First-principles data

## ordered W0.5Mo0.5S1.25Se0.75 (space group P3m1, no. 156), neutral Mo vacancy defect (VMo) (site 1 of 2), supercell of 36 atoms
PBE+D3(BJ) results
remark: doubtful: the moment doesn't fit the electron count, so bands are partly filled on this k-mesh
total spin magnetic moment of the cell: 1.334 μ_B
highest spin magnetic moment among all atomic sites: 0.119 μ_B

## ordered In0.5Ga0.5AlO3 (space group Cm, no. 8)
revPBE results
remark: doubtful: the cell and its end members may not have kept one structure
formation energy referenced to the Cm phases of GaAlO3 and InAlO3: -20.46 meV atom⁻¹

## Pd2Pt4Ge3 (010) surface (space group Amm2, no. 38), 5.8 Å thick
DFT-LDA results
mean nearest-neighbour distance: 2.470 angstrom
film thickness t from the outermost nuclear positions: 4.078 angstrom
smallest interatomic separation: 2.461 angstrom

## YInN2 (110) surface (space group P4/mmm, no. 123), 9.6 Å thick
GGA-PBE results
surface energy σ: 0.78 J/m2

## La5Bi3 (space group P63/mcm, no. 193)
PW91 results
remark: doubtful
density of states within about 0.4 eV of the Fermi energy: 1.004 states/eV per atom

## SnCd2Te3 (100) surface (space group I4/mmm, no. 139), 8.8 Å thick
DFT-LDA results
remark: doubtful: it includes the strain energy of another functional's geometry
surface energy σ: 0.40 J/m2

## tungsten digermanide (001) surface (space group I4/mmm, no. 139), 12.3 Å thick
WC results
density of states within about 0.2 eV of the Fermi energy: 0.699 states/eV per atom

## ZnS (space group Imm2), neutral H interstitial, under +0.75% of biaxial strain in the (110) plane, 32-atom cell, Zn-rich
MACE-MPA-0 (machine-learned potential) results
defect formation enthalpy ΔHf: 1.19 eV

## ordered Sn0.2Si0.8C (space group R3m, no. 160), neutral C on the Si site (CSi) (site 4 of 4), 30-atom supercell, referenced to the pure elements
GGA-PBE results
remark: doubtful: it includes the strain energy of another functional's geometry
defect formation enthalpy ΔHf: 3.82 eV

## Ga6Te2Se3S, freestanding sheet
DFT-LDA results
remark: doubtful: it includes the strain energy of another functional's geometry
formation energy: -0.44 eV atom⁻¹

## tantalum mononitride, slab cut parallel to the (11-20) plane, thickness ≈ 7 Å, Nb substituted for the outermost Ta
GGA-PBE results
density of states within about 0.2 eV of the Fermi energy: 0.512 states/eV per atom

## MnP-type palladium monosilicide (010) surface, 3.4 Å thick
r2SCAN meta-GGA results
electron work function: 4.61 eV